DFT results

Compound  Symmetry  Method  Bulk modulus [GPa]
In3Ga2N5  Cm  GFN1-xTB (tight binding)  85